Computed values

PET-OMAD-S (machine-learned potential) predicts that La₂S₂Se [Immm, #71] has a compression modulus of 36 GPa.
PBEsol predicts that HfGeO4 [I41/amd] has a compression modulus of 213 GPa. In experiments on HfGeO4 (I41/a), the bulk modulus is 242 GPa.
r2SCAN gives the Ta-Pd compound Ta₃Pd [Cmmm, #65] a compression modulus of 209 GPa.
rev-vdW-DF2 gives AsTeCl [P6₃mc, #186] a compression modulus of 30 GPa.
MACE-MPA-0 (machine-learned potential) predicts that LiFeF6 [P312] has a compression modulus of 33 GPa.
r2SCAN predicts that lanthanum dititanate (La₂Ti₂O₇) [C2/m, #12] has a compression modulus of 92 GPa.
PET-MAD-S 1.6 (machine-learned potential) gives KCsH₂I₄ [I422, #97] a compression modulus of 10 GPa.
PBEsol gives Ca₂Rh₃Ni₂B₄ (calcium rhodium nickel boride) [Fmmm, #69] a compression modulus of 165 GPa.
PBEsol predicts that Sr₂KO₆I [R-3, #148] has a compression modulus of 60 GPa.
PET-MAD-S 1.6 (machine-learned potential) predicts that LiTiZnGa [Pmmm] has a compression modulus of 81 GPa.
PBEsol gives ordered Si₀.₅Ge₀.₃Sn₀.₂ [R3m, #160] a compression modulus of 69 GPa.
PET-OMat-S (machine-learned potential) predicts that TaCo₂B₄ (tantalum cobalt boride) [Immm, #71] has a compression modulus of 293 GPa.
PBEsol predicts that SrAgIn [Imm2] has a compression modulus of 47 GPa.
PBEsol gives MgLaNiSi₂ (magnesium lanthanum nickel silicide) [I-4m2, #119] a compression modulus of 100 GPa.
MACE-MPA-0 (machine-learned potential) predicts that the Ag-Zn-Sn compound Ag₂ZnSn [I-4m2, #119] has a compression modulus of 62 GPa.
PET-OMAD-S (machine-learned potential) predicts that wurtzite InP [P63mc] has a compression modulus of 64 GPa. When InP (cubic, F-43m) is measured, the bulk modulus is 71 GPa.